Task: estimate the rev-vdW-DF2 result for BN (Fmm2, orthorhombic) (ε_[010] = +2%, uniaxial).
Answer: lowest optical phonon at the zone centre (negative if imaginary) 748.1 cm⁻¹

Task: estimate the PET-OMat-S (machine-learned potential) result for MnCoAlSi (F-43m) (-0.75% uniaxial strain along [111]).
Answer: lowest optical phonon at the zone centre (negative if imaginary) 240.8 cm⁻¹

Q: What does PET-OMat-S (machine-learned potential) give for Fe6CuSn4 (R-3m, rhombohedral)?
A: The lowest optical phonon at the zone centre (negative if imaginary) is -90.69 cm⁻¹.

Q: What does PET-MAD-S 1.6 (machine-learned potential) give for TiNbCN (P-6m2, hexagonal)?
A: The lowest optical phonon at the zone centre (negative if imaginary) is 214.5 cm⁻¹.

Task: estimate the DFT-PBE result for ZnGa2S2Se2 (Cmm2).
Answer: lowest optical phonon at the zone centre (negative if imaginary) 71.28 cm⁻¹

Q: What does PET-OMat-S (machine-learned potential) give for HfTiW2O10 (Pmm2)?
A: The lowest optical phonon at the zone centre (negative if imaginary) is -325.2 cm⁻¹.

Q: What does MACE-MPA-0+D3(BJ) (machine-learned potential) give for HfSnS2Se2 (P3m1) (at 1 GPa)?
A: The lowest optical phonon at the zone centre (negative if imaginary) is 20.82 cm⁻¹.

Q: What does PET-OMat-S (machine-learned potential) give for IrCuAl2 (P4/mmm, tetragonal) (-3% (100) biaxial strain)?
A: The lowest optical phonon at the zone centre (negative if imaginary) is 113.7 cm⁻¹.

Task: estimate the PET-OMAD-S (machine-learned potential) result for VSi (Cmmm).
Answer: lowest optical phonon at the zone centre (negative if imaginary) 20.33 cm⁻¹

Q: What does SevenNet-l3i5 (machine-learned potential) give for MgOsP2 (R3m, rhombohedral)?
A: The lowest optical phonon at the zone centre (negative if imaginary) is 63.61 cm⁻¹.

Q: What does GFN1-xTB (tight binding) give for Si2GeSn (P-4m2, tetragonal) (+2% (001) biaxial strain)?
A: The lowest optical phonon at the zone centre (negative if imaginary) is 47.52 cm⁻¹.

Q: What does DFT-PBEsol give for an isolated sheet of Ge2SSe (uniaxially strained in-plane by +0.5%, normal to a shortest lattice vector)?
A: The lowest optical phonon at the zone centre (negative if imaginary) is 77.02 cm⁻¹.